DFT results

SiO<sub>2</sub> on (001)-oriented Si, Si atom (bonded to 1 F at 1.59 Å, 1 O at 1.64 Å and 2 Si at 2.33 to 2.37 Å; bonded to the added F; 0.8 Å into the Si from the interface) at a regular Si-Si bond with added 2 F (charge 0; 1.1 Å into the amorphous SiO2 from the interface) in a stack; r²SCAN ΔSCF on HSE06 geometries (remark: atoms' shifts narrowly missed their lab check; one small model of the interface; atoms move off their sites; the frozen core made Si's shifts 12% too large in test molecules); Si 2p CLS vs. the average BE inside defect-free Si: 2.02 eV
SiO<sub>2</sub>/4H-SiC stack with (0001) and (000-1) interfaces, Si atom (bonded to 3 C at 1.90 to 1.95 Å and 1 Si at 2.51 Å; 1.9 Å from the defect's centre; 3.2 Å into the 4H-SiC from the interface at the Si face (0001) of 4H-SiC) at a C vacancy (charge -2; 1.3 Å into the 4H-SiC from the interface at the Si face (0001) of 4H-SiC) in a stack; PBEsol ΔSCF on HSE06 geometries (remark: atoms' shifts narrowly missed their lab check; one small model of the interface; the frozen core made Si's shifts 12% too large in test molecules); Si 2p binding energy minus its average over interior sites of the 4H-SiC without the defect: -1.69 eV; Si 2p core-level shift in the initial-state approximation, relative to the average for atoms inside the 4H-SiC in the absence of the defect: -1.41 eV; screening term in ΔE<sub>B</sub>(Si 2p), with the mean line inside the defect-free 4H-SiC taken as zero: -0.28 eV
4H-SiC (P63mc), S on C's site next to a vacancy of C, 4H polytype, charge 0, on the C site with 4 Si at 1.88 to 1.90 Å, atom: Si with 2 C at 2.20 to 2.21 Å, 3 Si at 2.28 to 2.45 Å and 1 S at 2.45 Å, 2.4 Å from the defect; PBEsol ΔSCF on r²SCAN geometries (remark: such values missed their lab check; the frozen core may make Si's shifts 10 to 20% too large); Si 2p core-level shift relative to the same site in the perfect crystal: -0.79 eV; Si 2p binding energy minus its site-averaged value in the defect-free lattice: -0.81 eV